First-principles data

trigonal Cr2NbMoN4 (No. 156), (0001) in-plane biaxial strain of +1.5% by rSCAN → theoretical VBM–CBM gap 0.00 eV